{"formula": "BaGaSiH", "sg": "P3m1", "xc": "DFT-r2SCAN", "net magnetic moment [μB per atom]": 0.00}
{"formula": "C2ONBr", "sg": "P-1", "xc": "r2SCAN+rVV10", "net magnetic moment [μB per atom]": 0.00}
{"formula": "CsPaO3", "sg": "P63/mmc", "xc": "DFT-r2SCAN", "net magnetic moment [μB per atom]": 0.00}
{"formula": "LiBaVS4", "sg": "Ama2", "xc": "DFT-PBE", "net magnetic moment [μB per atom]": 0.00}
{"formula": "Li2CeAs2", "sg": "P-3m1", "xc": "DFT-PBE", "net magnetic moment [μB per atom]": 0.00}
{"formula": "MoO(P2O7)", "sg": "P1", "xc": "r2SCAN+U", "net magnetic moment [μB per atom]": 0.00}
{"formula": "Ca3Mn2Fe3O12", "sg": "P1", "xc": "DFT-r2SCAN", "remark": "the magnetic order is undecided", "net magnetic moment [μB per atom]": 0.10}
{"formula": "NaPbGdCl6", "sg": "P-1", "xc": "DFT-r2SCAN", "net magnetic moment [μB per atom]": 0.78}
{"formula": "FrCuCl3", "sg": "C2221", "xc": "r2SCAN+rVV10", "net magnetic moment [μB per atom]": 0.00}
{"formula": "ScF3", "sg": "P6/mmm", "xc": "DFT-r2SCAN", "net magnetic moment [μB per atom]": 0.00}
{"formula": "Ca3Fe2O5Cl2", "sg": "I4/mmm", "xc": "r2SCAN+U", "net magnetic moment [μB per atom]": 0.00}
{"formula": "AgMgScS3", "sg": "Imm2", "xc": "r2SCAN+rVV10", "net magnetic moment [μB per atom]": 0.00}
{"formula": "LaTeBr", "sg": "P21/c", "xc": "DFT-PBE", "net magnetic moment [μB per atom]": 0.00}
{"formula": "LiNdO2", "sg": "Pmmn", "xc": "DFT-r2SCAN", "remark": "4f moments left out", "net magnetic moment [μB per atom]": 0.00}
{"formula": "HfRuSb", "sg": "P-62m", "xc": "DFT-r2SCAN", "net magnetic moment [μB per atom]": 0.00}
{"formula": "KNiAlF6", "sg": "P312", "xc": "r2SCAN+rVV10", "remark": "the magnetic order is undecided", "net magnetic moment [μB per atom]": 0.22}
{"formula": "K2MnP", "sg": "P4/nmm", "xc": "DFT-r2SCAN", "net magnetic moment [μB per atom]": 0.00}
{"formula": "Tb2NiAl6", "sg": "I4/mmm", "xc": "DFT-r2SCAN", "remark": "4f moments left out; the magnetic order is undecided", "net magnetic moment [μB per atom]": 0.06}
{"formula": "Li4Ti3O8", "sg": "C2", "xc": "DFT-r2SCAN", "net magnetic moment [μB per atom]": 0.00}
{"formula": "Li2Y4As2Te3", "sg": "Imm2", "xc": "DFT-PBE", "net magnetic moment [μB per atom]": 0.00}
{"formula": "LiTa2MoH6", "sg": "C2/m", "xc": "DFT-r2SCAN", "net magnetic moment [μB per atom]": 0.00}
{"formula": "Lu2Ni3ZnSi4", "sg": "Ibam", "xc": "DFT-PBE", "net magnetic moment [μB per atom]": 0.00}
{"formula": "RbV2Te2", "sg": "P4/mmm", "xc": "r2SCAN+rVV10", "net magnetic moment [μB per atom]": 0.00}
{"formula": "TlYbF3", "sg": "Pm-3m", "xc": "r2SCAN+rVV10", "remark": "the magnetic order is undecided", "net magnetic moment [μB per atom]": 0.06}
{"formula": "Cs2Ce(PO4)2", "sg": "P-3m1", "xc": "DFT-r2SCAN", "net magnetic moment [μB per atom]": 0.00}
{"formula": "PtBiSb", "sg": "P213", "xc": "DFT-r2SCAN", "net magnetic moment [μB per atom]": 0.00}
{"formula": "Th6GaGe2", "sg": "I4/mcm", "xc": "DFT-r2SCAN", "net magnetic moment [μB per atom]": 0.00}
{"formula": "La2CuTcO6", "sg": "P21/c", "xc": "r2SCAN+rVV10", "net magnetic moment [μB per atom]": 0.00}
{"formula": "LaNi3In6", "sg": "Pmmn", "xc": "DFT-r2SCAN", "net magnetic moment [μB per atom]": 0.00}
{"formula": "KBCl4", "sg": "I-42m", "xc": "DFT-PBE", "net magnetic moment [μB per atom]": 0.00}
{"formula": "PH2Cl", "sg": "P212121", "xc": "r2SCAN+D4", "net magnetic moment [μB per atom]": 0.00}
{"formula": "Mn3NiH6", "sg": "R-3m", "xc": "DFT-r2SCAN", "net magnetic moment [μB per atom]": 1.05}